First-principles data

| compound | space group | system | theory | remark | result |
|---|---|---|---|---|---|
| tetragonal Sr2SnGeF8 | No. 99 | - | r²SCAN+rVV10 | - | density 4.871 g/cc; mean nearest-neighbour distance 2.204 Å; a-axis lattice constant 4.178 Å; c-axis length 10.13 Å; mean bond length between the Sr site and its 13 nearest neighbours 2.775 Å |
| tetragonal Al2SbAs | No. 115 | - | GW (G₀W₀@PBE) | - | calculated Eg 1.4 eV |
| monoclinic In2Al2S3Se | No. 6 | (010) plane strained biaxially by +1.5% | HSE06@PBE | - | calculated Eg 2.1 eV |
| monoclinic H4CoO2BrCl | No. 8 | non-spin-polarized | AM05 | doubtful: it includes the strain energy of another functional's geometry | E − E(FM start) 479.0 meV per Co atom |
| monoclinic Nb3WO8 | No. 10 | P = 20 GPa | LAK | - | density of states N(E) averaged over approximately EF ± 0.4 eV 0.370 states/eV per atom |
| tetragonal W3MoO12 | No. 107 | uniaxially strained by +2% along [110], zero transverse strain | DFT (LDA) | doubtful: the gap is so narrow that the bands may be inverted | average electron effective mass 0.22 m_e |
| monoclinic CoPdSi2 | No. 4 | (001) plane strained biaxially by +1% | DFT-PBE | - | a-axis lattice constant 4.687 Å; lattice parameter b 4.710 Å; c-axis length 4.596 Å; density 7.256 g/cc; mean nearest-neighbour distance 2.400 Å; minimum first-shell distance around Pd 2.434 Å |
| monoclinic Fe2Co2BC | No. 6 | - | DFT-PBEsol | - | density of states N(E) averaged over approximately EF ± 0.2 eV 0.854 states/eV per atom; DOS spin polarization near EF -55.38 %; max. atomic spin moment ms 1.712 μ_B |
| monoclinic GeO2 (germanium dioxide) | No. 9 | - | DFT-PBE | - | average electron effective mass 0.50 m_e |
| monoclinic YSc5GaN7 | No. 8 | - | DFT-PBEsol | - | a-axis lattice constant 10.55 Å; lattice parameter b 3.179 Å; c-axis length 9.645 Å; density 4.979 g/cc; mean nearest-neighbour distance 2.187 Å; lattice parameter β (conventional cell) 96.75 ° |
| orthorhombic GeSi3O8 | No. 65 | - | DFT-PBEsol | - | mean atomic volume 8 A^3/atom |
| NaSbO2 | P4mm | +2% biaxial strain in the (110) plane | DFT-PBEsol | without LO-TO splitting | top zone-centre optical mode 424 cm^-1 |